Simulation summary

## 3C-SiC:Ti (F-43m, [Ti] = 3.0×10²¹ cm⁻³, 6.25% of Si sites), periodic array of neutral dopants, at the undoped r2SCAN lattice, no spin-orbit coupling
TASK on r2SCAN geometries results
remark: not checked against measurements
centroid of the lowest Ti d-derived conduction-band level above the VBM: 3.49 eV
minimum energy of the lowest Ti d level in the CB, measured from the valence band maximum: 2.91 eV
maximum energy of the lowest Ti d-derived band within the conduction band above E_VBM: 4.11 eV
occupation of the lowest conduction-band Ti d level: 0.0 %
Ti weight of the lowest Ti d level in the conduction band: 69 %

## clean (0001) surface of cobalt, In atom (in C2H6In; bonded to 2 C, and to 2 Co of the surface) of the adsorbed product of the step InMe3 → InMe2* + Me*, coverage 1.19 per nm²
PBEsol ΔSCF on r2SCAN+rVV10 geometries results
remark: not checked against measurements; the product may have lower forms
work-function-corrected In 3d5/2 core-level shift relative to In bonded to 3 C in gaseous InMe3 (adsorbate-free surface Φ added): -1.80 eV

## baddeleyite-type HfO2, defect pair of Hf-site Nb and Hf-site Mg, charge -2, spin 1/2, about C1 symmetry, nucleus: Hf with 7 O at 2.06 to 2.27 Å, 3.28 Å from the atom with the most spin
DFT-HSE06 results
net spin within the atom's Voronoi cell: 0.000 electrons

## amorphous In-Ga-Zn-O (In:Ga:Zn = 3:2:1), O atom (bonded to 3 In and 1 Zn; 3.55 Å from the defect) at an O vacancy (charge 0; the missing O was bonded to 3 In; nearest metals In at 1.7 Å, In at 2.0 Å, In at 2.3 Å, Ga at 3.0 Å and Ga at 3.5 Å)
HSE06 on r2SCAN geometries results
remark: such values missed their lab check; a learned potential made the glass
¹⁷O QCC (C_Q): -2.75 MHz